Simulation summary

Nb12GaGe3 (Fm-3); r2SCAN meta-GGA; formation energy per atom -0.3 eV per atom
Bi3S6Si (Cmc21, #36); r2SCAN+rVV10; net magnetic moment μ 0.0 μ_B/atom
O6Pt2V (C2/m, #12), temperature: 300; Boltzmann equation in the hybrid HSE06 (remark: without scattering by spins, k-mesh untested); average lattice thermal conductivity at 300 K from the Boltzmann transport equation (HSE06) 52.91 W/(m K); smallest eigenvalue of the HSE06 κl tensor at 300 K 22.31 W/(m K); HSE06 anisotropy ratio (max/min) of the lattice thermal conductivity at 300 K 4.4
Y5N3S2 (R-3m); r2SCAN, for the best-conducting or the mean polarisation; first plasmon energy Ep (best-conducting or mean polarisation) 2.08 eV